r2SCAN predicts that GaPd2Ba2 (space group Fdd2, No. 43) has a reflectivity (450 nm) of 42 %, a reflectivity (550 nm) of 46 %, a reflectivity (633 nm) of 53 % and a reflectivity (650 nm) of 55 %.
r2SCAN predicts that Y2Sc2CBi2 (space group I4/mmm) has a formation energy per atom of -0.92 eV atom⁻¹.
r2SCAN+U gives RuRhNiO6 (space group P-31c, No. 163) an energy above the convex hull of 97 meV per atom and a D_calc of 6.31 g/cm^3.
r2SCAN shifted to the HSE06 gap predicts that GaAlB2O6 (space group R-3, No. 148) has a long-wavelength refractive index of 1.75, a high-frequency relative permittivity of 3.08, an index of refraction at 589 nm of 1.77, a zero-frequency electronic birefringence Δn(0) of 0.069, a Δn(589 nm) of 0.072 and an Abbe number Vd of 80.
r2SCAN gives ordered Ta0.5Nb0.5Mn (space group Fm-3m, No. 225) a D(EF) with spin-orbit interaction of 0.28 per eV per atom and an E_coh (SOC) of 5.14 eV atom⁻¹.
r2SCAN predicts that AlZnCo2 (space group P4/mmm, No. 123) has an EFG Vzz (Co) of -0.61 ×10²¹ V/m², an EFG asymmetry (Co) of 0.03, a Co quadrupolar coupling constant CQ (absolute value) of 6.22 MHz, a Co NQR frequency ν_NQR (highest line) of 1.33 MHz, an EFG Vzz (Zn) of 0.69 ×10²¹ V/m² and an EFG asymmetry (Zn) of 0.79.
r2SCAN shifted to the HSE06 gap gives BiAsO4 (space group I41/amd) a direct-transition absorption onset at α = 1 × 10⁴ cm⁻¹ of 4.93 eV, a calculated offset of the absorption onset above the band gap of 0.06 eV, a direct-transition absorption onset at α = 10 × 10⁴ cm⁻¹ of 4.96 eV, a 589 nm absorption coefficient due to k-conserving transitions of 0.00 per μm and an ideal solar cell efficiency η (thickness L = 0.5 μm, direct absorption) of 0.0 %.
r2SCAN+rVV10 predicts that Cs2K3H5 (space group C2/m) has a cesium 5p occupation number per atom of 6.0, a centre of gravity of the occupied Cs 5p states with respect to the top of the valence band of -8.11 eV, a potassium 3p occupation number per atom of 6.0, a centre of gravity of the occupied K 3p states with respect to the top of the valence band of -13.10 eV, a hydrogen 1s occupation number per atom of 1.6 and a centre of gravity of the occupied H 1s states with respect to the top of the valence band of -0.47 eV.
r2SCAN predicts that TiBeRbS3 (space group Cmcm, No. 63) has a calculated energy gap of 0.00 eV.
r2SCAN+rVV10 predicts that ThCs2Br4F2 (space group C2/m, No. 12) has a cesium 5p occupation number per atom of 6.0, a centre of gravity of the occupied Cs 5p states with respect to the top of the valence band of -6.37 eV, a thorium 6d occupation number per atom of 1.5, a centre of gravity of the occupied Th 6d states with respect to the top of the valence band of -2.48 eV, a thorium 5f occupation number per atom of 0.6 and a centre of gravity of the occupied Th 5f states with respect to the top of the valence band of -2.00 eV.
r2SCAN+rVV10 shifted to the HSE06 gap predicts that HgAgCs2Cl6 (space group I4/mmm, No. 139) has a calculated offset of the absorption onset above the band gap of 0.13 eV, a direct-transition absorption onset at α = 10 × 10⁴ cm⁻¹ of 1.02 eV, a 589 nm absorption coefficient due to k-conserving transitions of 24 per μm and an ideal solar cell efficiency η (thickness L = 0.5 μm, direct absorption) of 26.0 %.
r2SCAN gives KSO2Cl (space group P21, No. 4) a formation energy per atom of -1.54 eV atom⁻¹.
r2SCAN predicts that Y4SnCBi (space group Cmcm) has a ρλ along the worst axis of 31.5 ×10⁻¹⁶ Ω m².
r2SCAN gives IrV12Ge3 (space group Pmmm, No. 47) a modulus of rigidity of 92.7 GPa, a tensile modulus of 242 GPa, a Poisson's ratio ν of 0.31, a D_calc of 7.97 g/cm^3, a K of 211 GPa and a universal elastic anisotropy (AU) of 0.11.
r2SCAN gives Ti5Si (space group R32) a N(EF) of 0.73 per eV per atom.
r2SCAN+rVV10 predicts that C20H32MnN6O12 (space group P-1, No. 2) has an effective mass of electrons at an angle of 4° to the normal of the (100) plane of 9.0 m0 and an effective electron mass along a direction 2° from [010] of 17 m0.
r2SCAN predicts that Zn3Au (space group Pmmn, No. 59) has an imaginary part of the dielectric constant due to interband transitions at 0.5 eV of 78, an imaginary part of the dielectric constant due to interband transitions at 0.75 eV of 38, an imaginary part of the dielectric constant due to interband transitions at 1 eV of 20, an imaginary part of the dielectric constant due to interband transitions at 1.25 eV of 14, an imaginary part of the dielectric constant due to interband transitions at 1.5 eV of 13 and an imaginary part of the dielectric constant due to interband transitions at 2 eV of 24.
r2SCAN gives MoPd2Pt (space group I4/mmm) a D(EF) with spin-orbit interaction of 0.60 per eV per atom.
r2SCAN predicts that AuCu4Pd7 (space group P-3m1, No. 164) has a N(EF) of 0.69 per eV per atom.
r2SCAN predicts that AuCu5Pd2 (space group I4/mmm, No. 139) has an average imaginary part of the interband relative permittivity (800–2500 nm) of 18.
r2SCAN gives Cu3PdLa2Ge4 (space group P-4m2, No. 115) an imaginary part of the dielectric constant due to interband transitions at 0.5 eV of 77, an imaginary part of the dielectric constant due to interband transitions at 0.75 eV of 37, an imaginary part of the dielectric constant due to interband transitions at 1 eV of 29, an imaginary part of the dielectric constant due to interband transitions at 1.25 eV of 20, an imaginary part of the dielectric constant due to interband transitions at 1.5 eV of 18 and an imaginary part of the dielectric constant due to interband transitions at 2 eV of 17.
r2SCAN gives CuIrTi2 (space group Cmcm, No. 63) an imaginary part of the dielectric constant due to interband transitions at 0.5 eV of 46, an imaginary part of the dielectric constant due to interband transitions at 0.75 eV of 41, an imaginary part of the dielectric constant due to interband transitions at 1 eV of 47, an imaginary part of the dielectric constant due to interband transitions at 1.25 eV of 40, an imaginary part of the dielectric constant due to interband transitions at 1.5 eV of 30 and an imaginary part of the dielectric constant due to interband transitions at 2 eV of 18.
r2SCAN predicts that Cr8P5 (space group Amm2, No. 38) has a modulus of rigidity of 68.1 GPa, a tensile modulus of 162 GPa, a Poisson's ratio ν of 0.19, a D_calc of 5.35 g/cm^3, a K of 86.3 GPa and a universal elastic anisotropy (AU) of 0.16.
r2SCAN gives Li3P11 (space group Cm, No. 8) an energy above the convex hull of 0.0 meV per atom, a cohesive energy (E_coh) of 3.33 eV atom⁻¹ and a D_calc of 2.07 g/cm^3.